Calculated properties

Th3Ni3Sn4 (I-43d), (110) surface, no spin by DFT (r2SCAN) => work function 3.9 eV
Sn2Pr2Ca (No. 127), (3 0 1) slab by DFT (r2SCAN) => work function 3.3 eV
Sc3SeS2 (Immm), (103) surface by DFT (r2SCAN) => work function 2.9 eV
Fe13Ge2 (No. 2), (2 1 2) slab by DFT (r2SCAN) => work function 4.7 eV
Zn6RhMn (No. 123), (1 1 3) slab by DFT (r2SCAN) => work function 4.4 eV
Sn2CaSb2 (No. 63), (0 0 1) slab by r2SCAN+rVV10 => work function 4.1 eV
Pb2Se3 (No. 164), (01-12) slab by r2SCAN+rVV10 => work function 4.8 eV
manganese (No. 229), (1 1 0) slab by DFT (r2SCAN) => work function 4.3 eV [expt.: Mn (I-43m): work function 3.8 eV (photoelectric)]
SnNi2Ca (No. 51), (0 0 1) slab, no spin by DFT (r2SCAN) => work function 3.6 eV
In4Y3Ca (No. 166), (12-38) slab by r2SCAN+rVV10 => work function 3.3 eV
InMg8 (No. 12), (0 0 1) slab by DFT (r2SCAN) => work function 3.8 eV
In4Au3K (No. 123), (1 1 3) slab by r2SCAN+rVV10 => work function 3.6 eV